DFT-LDA gives the (010) surface of MgBi2O4 (C2/m) (8.4 Å film) an electron affinity of 3.43 eV.
SCAN+rVV10 gives a (11-20)-oriented RaCoO<sub>6</sub>At surface (P312) (slab thickness = 10.4 Å) an electron affinity of 5.13 eV.
N12 predicts that a (11-20)-oriented Sr<sub>2</sub>Ag<sub>2</sub>PBi surface (P3m1) (slab thickness = 4.6 Å) has an electron affinity of 2.25 eV.
rev-vdW-DF2 predicts that a (11-20)-oriented ordered Ga<sub>0.5</sub>Al<sub>0.5</sub>Bi surface (R3m) (slab thickness = 11.2 Å) has an electron affinity of 4.28 eV.
HISS+SOC predicts that the (100) surface of zircon-type LuVO4 (I41/amd) (3.5 Å film) has an electron affinity of 3.06 eV.
HSEsol gives a (100)-oriented CuSbTe surface (Pnma) (slab thickness = 12.8 Å) an electron affinity of 3.95 eV.
r2SCAN meta-GGA gives a (001)-oriented FeRhS<sub>4</sub> surface (P2<sub>1</sub>/c) (slab thickness = 11.0 Å) an electron affinity of 4.76 eV.
DFT (PBEsol) predicts that the (001) surface of NaO4I (C2/c) (11.7 Å film) has an electron affinity of 6.21 eV.
DFT (PBEsol) predicts that a (11-20)-oriented ordered Sn<sub>0.2</sub>Ge<sub>0.8</sub>S<sub>0.4</sub>Te<sub>0.6</sub> surface (R3m) (slab thickness = 8.1 Å) has an electron affinity of 4.09 eV.
DFT-LDA gives a (010)-oriented ordered Ga<sub>0.4</sub>Al<sub>0.6</sub>As<sub>0.2</sub>Sb<sub>0.8</sub> surface (Cm) (slab thickness = 6.4 Å) an electron affinity of 4.90 eV.
DFT-LDA gives a two-dimensional structure of CdI2-type CaI<sub>2</sub> (P-3m1) (2 layers thick) an electron affinity of 3.23 eV.
vdW-DF3-opt2 gives a two-dimensional structure of InSiS<sub>3</sub> an electron affinity of 4.66 eV.
MS0 gives a (11-20)-oriented GaBP<sub>2</sub> surface (P3m1) (slab thickness = 3.5 Å) an electron affinity of 4.04 eV.
sX-LDA predicts that a (100)-oriented ErSF surface (P4/nmm) (slab thickness = 3.7 Å) (remark: not the ground state; doubtful: this k-mesh is coarse for a metal) has an electron affinity of 3.18 eV.
r2SCAN meta-GGA predicts that a (001)-oriented Mg<sub>3</sub>MoN<sub>4</sub> surface (C2/m) (slab thickness = 12.1 Å) has an electron affinity of 2.12 eV.
HSE06+D3 gives a two-dimensional structure of H<sub>2</sub>P<sub>2</sub>ZrO<sub>6</sub> (P-3) (2 layers thick) an electron affinity of 1.48 eV.
r2SCAN+rVV10 predicts that a (010)-oriented Pb<sub>3</sub>CdSeTe<sub>3</sub> surface (Amm2) (slab thickness = 22.0 Å) (remark: doubtful: the cell's symmetry or starting geometry may have kept it from a lower structure) has an electron affinity of 4.42 eV.
mBEEF gives a two-dimensional structure of HfSn<sub>2</sub>Se<sub>6</sub> (R-3) (1-layer) an electron affinity of 5.81 eV.
r2SCAN meta-GGA predicts that a (11-20)-oriented ordered Mg<sub>0.25</sub>Cd<sub>0.75</sub>Se<sub>0.75</sub>Te<sub>0.25</sub> surface (P3m1) (slab thickness = 4.4 Å) has an electron affinity of 3.39 eV.
MS-B86bl predicts that a (100)-oriented ordered Mg<sub>0.2</sub>Hg<sub>0.4</sub>Zn<sub>0.4</sub>Se surface (I-4m2) (slab thickness = 8.3 Å) has an electron affinity of 4.08 eV.
HSE12s gives the (001) surface of TeSe (P212121) (5.6 Å film) (remark: doubtful: this k-mesh is coarse for a metal) an electron affinity of 3.47 eV.
HSE12s gives a (001)-oriented rock-salt PbPo surface (slab thickness = 6.6 Å) an electron affinity of 3.42 eV.
WC predicts that a (100)-oriented SrSnS<sub>2</sub> surface (Pmn2<sub>1</sub>) (slab thickness = 10.4 Å) has an electron affinity of 3.29 eV.
r2SCAN meta-GGA gives a (001)-oriented TiTaO<sub>4</sub> surface (P2<sub>1</sub>/c) (slab thickness = 10.1 Å) an electron affinity of 3.96 eV.